Calculations on a single Cu adatom at a close-packed step of Rh(100) with PBEsol yield a distance to the nearest Rh atom (at the step's foot) of 2.49 Å, a Bader charge (at the step's foot) of 0.16 e and a magnitude of its Hirshfeld spin moment (at the step's foot) of 0.00 μB.
With PBEsol, we obtain for a single Ir adatom on a bilayer of Rh adopting the in-plane lattice of Ir(111) (remark: functionals disagree on its spin; the added element's arrangement is assumed) a distance to the nearest Rh atom (at the easiest hop's saddle) of 2.35 Å, a height above the clean surface's outermost atom (at the easiest hop's saddle) of 1.79 Å, a Bader charge (at the easiest hop's saddle) of -0.12 e and a magnitude of its Hirshfeld spin moment (at the easiest hop's saddle) of 0.68 μB.
Calculations on a single Rh atom adsorbed on a two-monolayer pseudomorphic Rh film on Ru(0001) with PBEsol (remark: functionals disagree on its spin; the added element's arrangement is assumed) yield a distance to the nearest Rh atom (at its lowest site) of 2.41 Å, a height above the clean surface's outermost atom (at its lowest site) of 1.75 Å, a Bader charge (at its lowest site) of 0.03 e, a magnitude of its Hirshfeld spin moment (at its lowest site) of 0.00 μB and an energy in the hcp hollow less that in the fcc hollow of -0.166 eV.